Task: estimate the SevenNet-l3i5 (machine-learned potential) result for Pb substituting for Mg (site 5 of 7) in Mg14ZrAl in Amm2 (1 in 28).
Answer: substitution energy E_sub -0.06 eV

Q: What does MACE-MPA-0 (machine-learned potential) give for Cu(Ag) in Ag2Ga9Mg3 in C2/m (1 in 4)?
A: The substitution energy E_sub is -0.21 eV.

Task: estimate the r2SCAN result for In(Ge) (site 6 of 8) in Ge4Si3 in Cm (1 in 24) (remark: doubtful).
Answer: substitution energy E_sub 0.80 eV

Task: estimate the PBEsol result for Na(Zr) in IrPt2Zr in P4/mmm (1 in 8).
Answer: substitution energy E_sub 4.12 eV

Q: What does r2SCAN+rVV10+SOC give for Pb(Si) (site 5 of 8) in Ge3Si8Sn5 in P1 (1 in 16) (remark: doubtful: it includes the strain energy of another functional's geometry)?
A: The substitution energy E_sub is 0.90 eV.

Task: estimate the PBEsol result for N(Ge) (site 2 of 4) in Ge5Sn in C2221 (1 in 20) (remark: doubtful: it relaxed to a cell whose proportions differ from the given one's by over 8%).
Answer: substitution energy E_sub 1.88 eV

Q: What does SevenNet-0 (machine-learned potential) give for Ag(Ni) in CCa2GeNi6 in R-3m (1 in 24)?
A: The substitution energy E_sub is 0.67 eV.

Q: What does MACE-MPA-0 (machine-learned potential) give for S(O) (next to 2 B) in okayamalite (B2Ca2O7Si) (1 in 28)?
A: The substitution energy E_sub is 6.28 eV.

Task: estimate the LDA result for In substituting for Sn (site 1 of 6) in Sn3Ge2 in C2 (1 in 18) (remark: doubtful: it includes the strain energy of another functional's geometry).
Answer: substitution energy E_sub 0.30 eV

Q: What does PBEsol give for Pd substituting for Au in CaY2Au2CuIn3 in Cm (1 in 6)?
A: The substitution energy E_sub is 0.01 eV.

Q: What does r2SCAN+rVV10 give for Cu substituting for Pb in La2PbTiO6 in R3 (1 in 4) (remark: doubtful: the run may have ended in a false, metastable or unconverged electronic or spin state)?
A: The substitution energy E_sub is 1.11 eV.

Task: estimate the HSE06 result for As substituting for Ge (site 2 of 2) in SnGe2Si5 in Pmm2 (1 in 8) (remark: doubtful: it includes the strain energy of another functional's geometry).
Answer: substitution energy E_sub 0.66 eV

Task: estimate the HSE06 result for Br(S) (next to 1 Hf) in Ba2HfOS3 in Immm (1 in 15) (remark: doubtful: it includes the strain energy of another functional's geometry).
Answer: substitution energy E_sub 0.67 eV

Task: estimate the r2SCAN result for Al(Sn) (next to 1 Pt and 1 Sn) in PtSn3Sr3 in P-1 (1 in 12).
Answer: substitution energy E_sub 0.94 eV

Q: What does HSE06+D3(BJ) give for Sb(Sn) in HfS4Sn in C2/m (1 in 6) (remark: doubtful: it includes the strain energy of another functional's geometry)?
A: The substitution energy E_sub is 0.92 eV.

Task: estimate the HSE06 result for As(Si) in high-pressure clinoenstatite (magnesium metasilicate) (1 in 8).
Answer: substitution energy E_sub 6.60 eV

Q: What does r2SCAN+SOC give for V substituting for Mo in MoAl12 in Im-3 (1 in 4) (remark: doubtful)?
A: The substitution energy E_sub is 0.57 eV.

Q: What does HSE06 give for Sb(Mg) in Cl4Li2Mg in Cmmm (1 in 4) (remark: doubtful: it includes the strain energy of another functional's geometry)?
A: The substitution energy E_sub is 5.59 eV.

Task: estimate the HSE06 result for Na substituting for Hf in Hf2ZrIr9 in P4/mmm (1 in 4).
Answer: substitution energy E_sub 6.36 eV

Task: estimate the r2SCAN+D3(BJ) result for Bi(Mg) (site 1 of 3) in CdMg3S6Zn2 in Cm (1 in 9).
Answer: substitution energy E_sub 4.39 eV

Q: What does r2SCAN give for Y substituting for La in Ba2LaRuO6 in R-3 (1 in 4) (remark: not the ground state)?
A: The substitution energy E_sub is -0.76 eV.

Task: estimate the rev-vdW-DF2 result for In substituting for Sc (14-fold site) in Sc3Se in Pnma (1 in 24) (remark: doubtful: it includes the strain energy of another functional's geometry).
Answer: substitution energy E_sub -0.04 eV

Q: What does rVV10 give for Sb substituting for P (site 2 of 2) in HgP2 in Cm (1 in 24)?
A: The substitution energy E_sub is 0.36 eV.

Task: estimate the PBEsol result for Y(U) in Ge2Ni2U in I4/mmm (1 in 6).
Answer: substitution energy E_sub -1.77 eV

Q: What does r2SCAN give for S(O) (next to 2 Ca and 2 Sn) in calcium metastannate (CaSnO3) in Pnma (1 in 24)?
A: The substitution energy E_sub is 3.84 eV.

Q: What does PBEsol give for Ta substituting for Y in hcp Y in P63/mmc (1 in 36)?
A: The substitution energy E_sub is 1.53 eV.

Q: What does PBEsol give for Zn(Ga) (site 4 of 5) in As2Ga5InP4 in Cm (1 in 15)?
A: The substitution energy E_sub is 0.75 eV.

Task: estimate the r2SCAN+rVV10 result for Pb(Cd) in cadmium carbodiimide (CdCN2) in R-3m (1 in 13).
Answer: substitution energy E_sub 0.63 eV

Q: What does PET-OMat-S (machine-learned potential) give for Hf(Sc) in GeRhSc in Pnma (1 in 8)?
A: The substitution energy E_sub is 0.36 eV.

Task: estimate the r2SCAN+SOC result for Ge(Bi) in BiFr3 in Fm-3m (1 in 8) (remark: doubtful: it includes the strain energy of another functional's geometry).
Answer: substitution energy E_sub 2.51 eV

Task: estimate the MS0 result for Bi(Ti) (site 3 of 3) in O8SiTi3 in Pm (1 in 6) (remark: doubtful: it includes the strain energy of another functional's geometry).
Answer: substitution energy E_sub 8.38 eV

Task: estimate the MACE-MPA-0 (machine-learned potential) result for W(Ti) in Ag4Ti in C2/m (1 in 6).
Answer: substitution energy E_sub 2.95 eV